Simulation summary

derived from G0W0 from r2SCAN (with r2SCAN's spin-orbit coupling added) predicts that CsIn3 [I-4m2] has a calculated absolute difference between the G0W0+SOC band gap and 0.95 eV of 0.70 eV.